First-principles data

compound  space group  functional  effective electron mass in the a direction [mₑ]
V7(PO4)6  P-1  r²SCAN+U  12